DFT results

* (100)-oriented Zn₄CdO₅ surface (space group I-4), 14.7 Å slab: r2SCAN+D4 surface energy 1.69 J/m²
* (110)-oriented Y₄N₂STe₂ surface (space group C2/m), 11.1 Å slab: r2SCAN+D3(BJ) (remark: doubtful: it includes the strain energy of another functional's geometry) surface energy 0.94 J/m²
* La2AsSe (space group P4/mmm), (110) surface, 12.1 Å film: HISS (remark: doubtful: it includes the strain energy of another functional's geometry) surface energy 0.57 J/m²
* (110)-oriented PtRhScMg surface (space group F-43m), 8.9 Å slab: PET-MAD-S 1.6 (machine-learned potential) surface energy 1.59 J/m²
* (110)-oriented BiSn₄Te₅ surface (space group I4/m), 14.1 Å slab: DFT (LDA) (remark: doubtful: it includes the strain energy of another functional's geometry) surface energy 0.42 J/m²
* (110)-oriented PbSbO₂I surface (space group P2₁/m), 11.0 Å slab: DFT-PBEsol surface energy 0.38 J/m²
* (001)-oriented ZnNi₈Si₂ surface (space group Immm), 15.8 Å slab: PET-OMAD-S (machine-learned potential) surface energy 2.49 J/m²
* (100)-oriented orthorhombic tungsten diphosphide surface, 9.5 Å slab: DFT-PBEsol surface energy 2.66 J/m²